Computed values

When Na2SnTeO6 [R3] (+1% uniaxial strain parallel to [0001]) is calculated with MACE-MPA-0 (machine-learned potential), the energy difference ΔE with respect to the unstrained lattice is 0.335 meV/atom and the axial stress under uniaxial loading (tensile positive) is 0.783 GPa. When orthorhombic Sb2Se3 [Pnma] (+2% uniaxial strain parallel to [001]) is calculated with MACE-MPA-0+D3(BJ) (machine-learned potential), the energy difference ΔE with respect to the unstrained lattice is 1.178 meV/atom and the axial stress under uniaxial loading (tensile positive) is 0.680 GPa. We ran SCAN+rVV10 on gamma-P3N5 [Imm2] (-2% uniaxial strain parallel to [100]) and found that its energy difference ΔE with respect to the unstrained lattice is 10.76 meV/atom and its axial stress under uniaxial loading (tensile positive) is -19.18 GPa. We ran PBEsol+D3(BJ) on β-GaN ((110)-plane biaxial strain: -1%) and found that its energy difference ΔE with respect to the unstrained lattice is 3.307 meV/atom and its ⟨σ_∥⟩ (tension positive) is -4.155 GPa. We ran LDA on C [Fd-3m] (-2.4% biaxial strain in the (110) plane) and found that its energy difference ΔE with respect to the unstrained lattice is 27.55 meV/atom and its ⟨σ_∥⟩ (tension positive) is -34.28 GPa. When La6Al2O [Fm-3m] (+1.5% uniaxial strain along [110]) is calculated with MACE-MPA-0 (machine-learned potential), the energy difference ΔE with respect to the unstrained lattice is 1.033 meV/atom and the axial stress under uniaxial loading (tensile positive) is 0.775 GPa. When ZnWN2 [P6_3/mmc] ((10-10) in-plane biaxial strain of -2.25%, no out-of-plane cell relaxation) is calculated with PBEsol, the energy difference ΔE with respect to the unstrained lattice is 24.24 meV/atom and the ⟨σ_∥⟩ (tension positive) is -17.20 GPa. When Al3B2P3As2 [R3m] ((0001)-plane biaxial strain: +0.75%) is calculated with PBEsol, the energy difference ΔE with respect to the unstrained lattice is 1.190 meV/atom and the ⟨σ_∥⟩ (tension positive) is 1.427 GPa. When SrZnO2 [R-3m] ((0001)-plane biaxial strain: -2.4%) is calculated with rigid-ion Morse (force field) (remark: doubtful: it relaxed to a cell whose proportions differ from the given one's by over 8%), the energy difference ΔE with respect to the unstrained lattice is 4.827 meV/atom and the ⟨σ_∥⟩ (tension positive) is -1.706 GPa. When InGeGaTe3 [I4mm] (+1% biaxial strain in the (100) plane) is calculated with r2SCAN, the energy difference ΔE with respect to the unstrained lattice is 0.989 meV/atom and the ⟨σ_∥⟩ (tension positive) is 0.604 GPa. When brookite TiO2 [Pbca] (+1.6% uniaxial strain parallel to [001]) is calculated with Buckingham (force field), the energy difference ΔE with respect to the unstrained lattice is 1.687 meV/atom and the axial stress under uniaxial loading (tensile positive) is 3.212 GPa. We ran AM05 on Mg3HgTe4 [P-43m] (+3% uniaxial strain parallel to [001]) and found that its energy difference ΔE with respect to the unstrained lattice is 2.061 meV/atom and its axial stress under uniaxial loading (tensile positive) is 0.689 GPa. When Mg4SSe3 [Pm-3m] (+0.8% uniaxial strain parallel to [110]) is calculated with PBEsol, the energy difference ΔE with respect to the unstrained lattice is 0.424 meV/atom and the axial stress under uniaxial loading (tensile positive) is 0.885 GPa. When PdTl2F6 [Fm-3m] (-2.25% uniaxial strain parallel to [110]) is calculated with r2SCAN, the energy difference ΔE with respect to the unstrained lattice is 0.591 meV/atom and the axial stress under uniaxial loading (tensile positive) is -0.502 GPa. We ran HSE06 on Sn3Si7 [I-4m2] (+1.5% uniaxial strain parallel to [110]) and found that its energy difference ΔE with respect to the unstrained lattice is 1.612 meV/atom and its axial stress under uniaxial loading (tensile positive) is 1.475 GPa. We ran LAK on alpha′-Ag3In [Pm-3m] (-1% uniaxial strain parallel to [111]) (remark: doubtful: the k-mesh, or the interpolation on it, may be too coarse) and found that its energy difference ΔE with respect to the unstrained lattice is 0.095 meV/atom and its axial stress under uniaxial loading (tensile positive) is -0.305 GPa.